Simulation summary

r2SCAN on HSE06 geometries run on A-lanthanum(III) oxide, Sr_La-V_O complex, charge 0, spin 1/2, on the O site with 6 La at a mean 2.73 Å, about Cs symmetry, nucleus: La with 7 O at 2.35 to 2.73 Å, 3.82 Å from the atom with the most spin, mean of 2 alike (remark: the isotropic part lacks core polarization) finished: ¹³⁹La Fermi contact hyperfine coupling = 10.8 MHz, anisotropic ¹³⁹La hyperfine coupling constant b (A∥ = a + 2b) = 0.19 MHz